Computed values

Within an optimally tuned hybrid (PBE-based, with a spin-orbit correction), F2O4Pb2S in C2/c is found to have a calculated excess of the least direct gap over the band gap, by the optimally tuned hybrid of 0.14 eV.